Simulation summary

Al(CH3)F adsorbed on Al/Ru-terminated RuAl(110) was studied in rev-vdW-DF2 (remark: some starts fell apart, so it may be short-lived), where its d(Al_ads–Ru_surf), shortest equals 2.45 angstrom, its minimum Al(ads)-Al(surf) bond distance equals 2.89 angstrom, its d(C_ads–Ru_surf), shortest equals 2.37 angstrom, its aluminum–carbon bond length in the adsorbate equals 2.15 angstrom, its carbon–hydrogen bond length in the adsorbate equals 1.10 angstrom and its aluminum–fluorine bond length in the adsorbate equals 1.67 angstrom.